Calculations on a single HCl molecule on a pristine freestanding hexagonal SiO$_2$ bilayer (translocation transition state) with r²SCAN+rVV10 yield a perpendicular distance d of the centre of mass from the sheet's central plane of 2.07 Å, an angle between the line from the molecule's Cl to its H and the normal that points away from the sheet of 52 degrees, a Bader charge q of the molecule of -0.01 e, a shortest contact distance d$_{min}$ from Cl in the molecule to Si in the sheet of 3.05 Å, a shortest contact distance d$_{min}$ from H in the molecule to O in the sheet of 1.91 Å and a shortest contact distance d$_{min}$ from Cl in the molecule to O in the sheet of 2.67 Å.
With r²SCAN+rVV10, we obtain for one N2 molecule on free-standing graphene with a six-atom hole (one ring) whose 6 rim atoms each carry one H (in its physisorption well) a perpendicular distance d of the centre of mass from the sheet's central plane of 2.64 Å, a radial distance of the mass center from the surface normal through the defect center of 0.61 Å, an acute angle between the molecule's axis and the sheet's normal of 32 degrees, a Bader charge q of the molecule of 0.00 e, a shortest contact distance d$_{min}$ from N in the molecule to H in the sheet of 2.79 Å and a N-N bond length in the molecule of 1.098 Å.
Calculations on one CH4 molecule on free-standing monolayer h-BN with a triangular nine-atom hole (six B and three N) whose 9 rim atoms each carry one H (in its physisorption well) with r²SCAN+rVV10 yield a perpendicular distance d of the centre of mass from the sheet's central plane of 1.61 Å, a radial distance of the mass center from the surface normal through the defect center of 0.81 Å, a Bader charge q of the molecule of 0.00 e, a shortest contact distance d$_{min}$ from C in the molecule to H in the sheet of 2.66 Å, a shortest distance from the molecule's H to the sheet's H of 2.28 Å and a longest C-H bond length in the molecule of 1.092 Å.
With r²SCAN+rVV10, we obtain for one H2 molecule on free-standing monolayer 1H-MoS2 with one Mo vacancy (in its physisorption well) (remark: the molecule can also react with the sheet) a perpendicular distance d of the centre of mass from the sheet's central plane of 4.68 Å, a radial distance of the mass center from the surface normal through the defect center of 0.06 Å, an acute angle between the molecule's axis and the sheet's normal of 5 degrees, a Bader charge q of the molecule of 0.00 e, a shortest contact distance d$_{min}$ from H in the molecule to S in the sheet of 3.32 Å and a H-H bond length in the molecule of 0.743 Å.